Crystal & Case & Functional & Remark & Result \\
\hline
the aqueous cleavage of the Ge-Ge bond of GeH(OH)2-GeH3 (a cluster model of germanium) by F⁻ with NH4⁺ & 3 further explicit waters, etchant at 1 mol/L, its parts already together, direct path with no adduct & LC-ωPBE-D3(BJ)/SMD//B3LYP-D4 & this method missed its lab check & Gibbs energy of the reactant complex relative to the separated reactants (25 °C) 22.7 kJ/mol; Gibbs energy of the first transition state relative to the separated reactants (Ge-F forms and Ge-Ge breaks, 25 °C) 135.7 kJ/mol; Gibbs energy of the intermediate relative to the separated reactants (with the bond broken and a new group on the center, 25 °C) 127.4 kJ/mol; Gibbs energy of the second transition state relative to the separated reactants (H transfer, 25 °C) 138.2 kJ/mol; Gibbs energy of the product complex relative to the separated reactants (25 °C) 25.0 kJ/mol \\
the aqueous cleavage of the Si-O bond of SiH(CH3)2-OSiH3 (a cluster model of a silylated oxide or low-k film) by HF & 3 further explicit waters, etchant at 1 mol/L, associative path & ωB97M-V/C-PCM//B3LYP-D4 & this method missed its lab check & Gibbs energy of the reactant complex relative to the separated reactants (25 °C) 31.3 kJ/mol; Gibbs energy of the intermediate relative to the separated reactants (adduct, 25 °C) 91.7 kJ/mol; Gibbs energy of the second transition state relative to the separated reactants (Si-O breaks and 2 H transfers, 25 °C) 97.1 kJ/mol; Gibbs energy of the product complex relative to the separated reactants (25 °C) 25.4 kJ/mol \\
the aqueous cleavage of the Mo-O bond of MoO2(OH)-OMoO2OH (a cluster model of MoO3) by HF & 4 further explicit waters, etchant at 1 mol/L, a path on which the metal first binds the new group & r2SCAN-D4/SMD//B3LYP-D4 & this method missed its lab check; includes the metal's uptake of water; the metal may hold too few waters; forms with a further bridge, which can be much lower, were left out & Gibbs energy of the reactant complex relative to the separated reactants (25 °C) 0.2 kJ/mol; Gibbs energy of the first transition state relative to the separated reactants (Mo-F forms and H transfer, 25 °C) 5.3 kJ/mol; Gibbs energy of the intermediate relative to the separated reactants (with the bond whole and a new group other than water on the metal, 25 °C) -35.5 kJ/mol; Gibbs energy of the second transition state relative to the separated reactants (Mo-O breaks and H transfer, 25 °C) 5.1 kJ/mol; Gibbs energy of the product complex relative to the separated reactants (25 °C) -6.2 kJ/mol \\
the aqueous cleavage of the In-Sb bond of In(OH)2(H2O)-SbH2 (a cluster model of InSb) by HBr & 3 further explicit waters, etchant at 1 mol/L, its parts already together, a path on which the metal first binds the new group & PBE0-D3(BJ)/SMD//B3LYP-D4 & this method missed its lab check; includes the metal's uptake of water; the metal may hold too few waters & Gibbs energy of the reactant complex relative to the separated reactants (25 °C) -55.9 kJ/mol; Gibbs energy of the first intermediate relative to the separated reactants (with the bond whole and a new group other than water on the metal, 25 °C) -81.3 kJ/mol; Gibbs energy of the second transition state relative to the separated reactants (H transfer, 25 °C) 47.0 kJ/mol; Gibbs energy of the second intermediate relative to the separated reactants (with the bond whole and a new group other than water on the metal, 25 °C) 14.2 kJ/mol; Gibbs energy of the third transition state relative to the separated reactants (In-Sb breaks, 25 °C) 25.3 kJ/mol; Gibbs energy of the product complex relative to the separated reactants (25 °C) 1.9 kJ/mol \\
Ti-N scission by HF2⁻ at an oxidized Ti nitride surface (aqueous, cluster model TiF3-NH2) & 3 additional explicit waters, etchant concentration 1 mol/L, via initial coordination of the entering group to the metal & ωB97M-V/SMD//B3LYP-D4 & this method missed its lab check; includes the metal's uptake of water; the metal may hold too few waters & Gibbs energy of the reactant complex relative to the separated reactants (25 °C) -100.4 kJ/mol; Gibbs energy of the first transition state relative to the separated reactants (Ti-F forms, 25 °C) -62.8 kJ/mol; Gibbs energy of the intermediate relative to the separated reactants (with the bond whole and a new group other than water on the metal, 25 °C) -122.6 kJ/mol; Gibbs energy of the second transition state relative to the separated reactants (Ti-N breaks, 25 °C) -77.1 kJ/mol; Gibbs energy of the product complex relative to the separated reactants (25 °C) -154.8 kJ/mol \\
oxidation of the Si-Si bond in the SiH(OSiH3)2-SiH3 cluster (a model for the native oxide of silicon) by H2O2 in the presence of HCl in aqueous medium & +3 explicit H2O, [preassociated etchant] = 1 M, one-step oxidation & LC-ωPBE-D3(BJ)/SMD//B3LYP-D4 & this method missed its lab check & Gibbs energy of the reactant complex relative to the separated reactants (25 °C) 40.2 kJ/mol; Gibbs energy of the transition state relative to the separated reactants (2 Si-O bonds form, Si-Si breaks, O-O breaks and 3 H transfers, 25 °C) 131.2 kJ/mol; Gibbs energy of the product complex relative to the separated reactants (25 °C) -514.3 kJ/mol \\
HF-induced Ge-Ge bond breaking in Ge(OH)F2-GeH3 (a germanium cluster model) in water & with 3 extra explicit water molecules and 1 M etchant, via an associative route & LC-ωPBE-D3(BJ)/SMD//B3LYP-D4 & this method missed its lab check & Gibbs energy of the reactant complex relative to the separated reactants (25 °C) 24.4 kJ/mol; Gibbs energy of the first transition state relative to the separated reactants (Ge-F forms and H transfer, 25 °C) 28.9 kJ/mol; Gibbs energy of the intermediate relative to the separated reactants (adduct, 25 °C) 29.4 kJ/mol; Gibbs energy of the second transition state relative to the separated reactants (Ge-Ge breaks and H transfer, 25 °C) 202.3 kJ/mol; Gibbs energy of the product complex relative to the separated reactants (25 °C) 24.5 kJ/mol \\
Ge(OH)F2-GeH3 + CH3COOOH reaction (aqueous Ge-Ge oxidation, cluster model of Ge) & extra explicit H2O: 3, etchant: 1 mol/L, reaction type: multistep oxidation & LC-ωPBE-D3(BJ)/SMD//B3LYP-D4 & this method missed its lab check & Gibbs energy of the reactant complex relative to the separated reactants (25 °C) 26.8 kJ/mol; Gibbs energy of the first intermediate relative to the separated reactants (with the bond broken and nothing in its place, 25 °C) 59.2 kJ/mol; Gibbs energy of the second intermediate relative to the separated reactants (with the bond broken and nothing in its place, 25 °C) 60.5 kJ/mol; Gibbs energy of the third transition state relative to the separated reactants (Ge-O forms, O-O breaks and 2 H transfers, 25 °C) 126.6 kJ/mol; Gibbs energy of the product complex relative to the separated reactants (25 °C) -340.3 kJ/mol \\
Si–N bond cleavage in the silicon nitride cluster model Si(NH2)F2-NHSiH3 by two HF molecules in aqueous solution & associative mechanism, 3 additional explicit waters, preformed etchant complex at 1 mol/L & ωB97M-V/C-PCM//B3LYP-D4 & this method missed its lab check & Gibbs energy of the reactant complex relative to the separated reactants (25 °C) 36.4 kJ/mol; Gibbs energy of the first transition state relative to the separated reactants (Si-F forms, 25 °C) 38.7 kJ/mol; Gibbs energy of the first intermediate relative to the separated reactants (adduct, 25 °C) -33.3 kJ/mol; Gibbs energy of the second transition state relative to the separated reactants (Si-F forms and H transfer, 25 °C) -15.5 kJ/mol; Gibbs energy of the second intermediate relative to the separated reactants (adduct, 25 °C) -33.9 kJ/mol; Gibbs energy of the third intermediate relative to the separated reactants (adduct, 25 °C) -112.7 kJ/mol \\
aqueous cleavage of the Si-P bond of SiH2(OH)-PH2 (a cluster model of phosphorus-doped silicon) by acid hydrolysis with H3O⁺ & direct mechanism with no adduct intermediate, 3 additional explicit waters, etchant concentration 1 mol/L & ωB97M-V/C-PCM//B3LYP-D4 & this method missed its lab check; probably too high, as the hydronium must stay beside the bond & Gibbs energy of the reactant complex relative to the separated reactants (25 °C) 38.2 kJ/mol; Gibbs energy of the first transition state relative to the separated reactants (H transfer, 25 °C) 73.6 kJ/mol; Gibbs energy of the intermediate relative to the separated reactants (with the bond whole, 25 °C) 48.4 kJ/mol; Gibbs energy of the product complex relative to the separated reactants (25 °C) -40.6 kJ/mol \\
aqueous-phase reaction of HF with SiH2(SiH3)-SiH3 (Si cluster model) that breaks the Si-Si bond & with 2 extra explicit water molecules and 1 M etchant, via an associative route & LC-ωPBE-D3(BJ)/SMD//B3LYP-D4 & this method missed its lab check & Gibbs energy of the reactant complex relative to the separated reactants (25 °C) 27.0 kJ/mol; Gibbs energy of the first transition state relative to the separated reactants (Si-F forms and 2 H transfers, 25 °C) 123.0 kJ/mol; Gibbs energy of the intermediate relative to the separated reactants (adduct, 25 °C) 119.7 kJ/mol; Gibbs energy of the second transition state relative to the separated reactants (Si-Si breaks and H transfer, 25 °C) 130.9 kJ/mol; Gibbs energy of the product complex relative to the separated reactants (25 °C) -38.4 kJ/mol \\
gallium silicate model compound SiF3-OGa(OH)2(H2O) undergoing Si–O cleavage by OH⁻ in aqueous medium & with 3 extra explicit water molecules and 1 M etchant, via an associative route & LC-ωPBE-D3(BJ)/SMD//B3LYP-D4 & this method missed its lab check; includes the metal's uptake of water; the metal may hold too few waters; forms with a further bridge, which can be much lower, were left out & Gibbs energy of the reactant complex relative to the separated reactants (25 °C) -62.5 kJ/mol; Gibbs energy of the first transition state relative to the separated reactants (Si-O forms, 25 °C) -44.6 kJ/mol; Gibbs energy of the first intermediate relative to the separated reactants (adduct, 25 °C) -53.4 kJ/mol; Gibbs energy of the second transition state relative to the separated reactants (H transfer, 25 °C) -51.5 kJ/mol; Gibbs energy of the second intermediate relative to the separated reactants (adduct, 25 °C) -67.7 kJ/mol; Gibbs energy of the third transition state relative to the separated reactants (H transfer, 25 °C) -66.2 kJ/mol \\